Simulation summary

At the PBEsol on HSE06 geometries level, N_O-Ga_Mg in magnesium oxide (charge +1, spin 1/2, about C2v symmetry, nucleus: Mg with 5 O at 2.04 to 2.13 Å and 1 N at 2.17 Å, 2.17 Å from the atom with the most spin, mean of 4 alike) (remark: the sign means little, as η is near 1) shows a quadrupole coupling eQVzz/h of ²⁵Mg of -1.53 MHz.
At the r²SCAN on HSE06 geometries level, S_C-Mg_C in diamond (carbon) (charge +1, spin 1/2, about C3v symmetry, nucleus: Mg with 9 C at 1.82 to 2.24 Å and 1 S at 2.16 Å, part of the defect, 1.82 Å from the atom with the most spin) shows a quadrupole coupling eQVzz/h of ²⁵Mg of 24.3 MHz and a net spin on the atom (in its Voronoi cell) of 0.050 electrons.
At the DD-PBE0 on HSE06 geometries level, Mg_Al-Li_Al in aluminum nitride (charge 0, spin 3/2, about Cs symmetry, nucleus: Mg with 4 N at 2.00 to 2.08 Å, part of the defect, 2.08 Å from the atom with the most spin) shows a quadrupole coupling eQVzz/h of ²⁵Mg of 11.5 MHz and a net spin on the atom (in its Voronoi cell) of 0.015 electrons.
At the DD-PBE0 on HSE06 geometries level, Si_N-Mg_Si in beta-silicon nitride (charge 0, spin 1/2, on the N site with 3 Si at a mean 1.73 Å, about Cs symmetry, nucleus: Mg with 3 N at 2.12 to 2.18 Å and 1 Si at 2.45 Å, part of the defect, 2.53 Å from the atom with the most spin) shows a quadrupole coupling eQVzz/h of ²⁵Mg of -17.1 MHz and a net spin on the atom (in its Voronoi cell) of 0.133 electrons.
At the PBEsol on HSE06 geometries level, Mg_B in h-boron nitride (at the measured lattice, charge +1, spin 1, about C3v symmetry, nucleus: Mg with 4 N at 1.99 to 2.11 Å, part of the defect, 1.99 Å from the atom with the most spin) shows a quadrupole coupling eQVzz/h of ²⁵Mg of -10.4 MHz and a net spin on the atom (in its Voronoi cell) of 0.005 electrons.
At the DD-PBE0 on HSE06 geometries level, Hf on In's site next to Mg on In's site in bixbyite In2O3 (Ia-3) (charge +1, spin 1/2, on the In site with 6 O at a mean 2.18 Å and the In site with 6 O at a mean 2.19 Å, about C1 symmetry, nucleus: Mg with 6 O at 2.12 to 2.20 Å, part of the defect, 2.18 Å from the atom with the most spin) shows a quadrupole coupling eQVzz/h of ²⁵Mg of 6.18 MHz and a net spin on the atom (in its Voronoi cell) of -0.004 electrons.
According to PBEsol on HSE06 geometries, Mg_Si-Mg_Si in 4H-silicon carbide (4H polytype, charge 0, spin 2, on the hexagonal site of Si and the quasi-cubic site of Si, about C1 symmetry, nucleus: Mg with 4 C at 2.06 to 2.13 Å, part of the defect, 2.06 Å from the atom with the most spin) (remark: a state with opposed spins is lower; the ground state is unsure) has a quadrupole coupling eQVzz/h of ²⁵Mg of -3.48 MHz and a net spin on the atom (in its Voronoi cell) of 0.112 electrons.
According to r²SCAN on HSE06 geometries, Vac_O-Mg_Ti in rutile (titanium dioxide) (charge -1, spin 1/2, about C1 symmetry, nucleus: Mg with 5 O at 1.95 to 2.04 Å, part of the defect, 3.38 Å from the atom with the most spin) has a quadrupole coupling eQVzz/h of ²⁵Mg of 11.1 MHz and a net spin on the atom (in its Voronoi cell) of 0.000 electrons.
At the PBEsol on HSE06 geometries level, Mg_Al-Ge_Al in corundum (alumina) (charge -1, spin 1/2, about C3 symmetry, nucleus: Mg with 6 O at 1.95 to 2.11 Å, part of the defect, 2.72 Å from the atom with the most spin) (remark: this charge is never the stable one) shows a quadrupole coupling eQVzz/h of ²⁵Mg of 5.11 MHz and a net spin on the atom (in its Voronoi cell) of -0.001 electrons.
At the DD-PBE0 on HSE06 geometries level, In on Ga's site next to Mg on Ga's site in wurtzite GaN (P63mc) (charge 0, spin 1/2, about C1 symmetry, nucleus: Mg with 4 N at 2.03 to 2.05 Å, part of the defect, 2.05 Å from the atom with the most spin) (remark: may not be the lowest state of this charge; the cell is far too small for this state; sensitive to the k-mesh) shows a quadrupole coupling eQVzz/h of ²⁵Mg of 2.41 MHz and a net spin on the atom (in its Voronoi cell) of 0.001 electrons.